{"formula": "Cu₃AgSi₂S₂Se₄", "sg": "P1, #1", "xc": "hybrid DFT (HSE06)", "mean separation ⟨d⟩ between silver and its 4 closest neighbors [angstrom]": 2.621}